Crystal  Case  Theory  Remark  Stable charge across the gap of In0.5Ga0.5As [e]
normal As-As bond with 2 extra F atoms near the Al2O3/In0.5Ga0.5As(001) interface with As termination  1.2 Å deep in In0.5Ga0.5As, interface 1, top As-terminated In0.5Ga0.5As(001)/Al2O3 interface  HISS  one site in one model; shallow levels aren't counted; the passivant doesn't stay bonded at the defect; the defect moves or rebonds away from this site; includes a wider rearrangement of the stack  0.00